Calculated properties

Formula  Case  Theory  Outward normal displacement Δz of SiCl at 140.08 fs [Å]
Cl/Si(111) with one Cl atop every surface Si atom  recoil ejection of SiCl from the surface, kick along the outward normal to the group SiCl as a whole, which has 3 Si-Si bonds to the surface and whose Si lies 2.06 Å below the highest atom, 1.15 nm² cell at 0 K, one trajectory after a recoil of 8.435 eV  r2SCAN molecular dynamics  3.52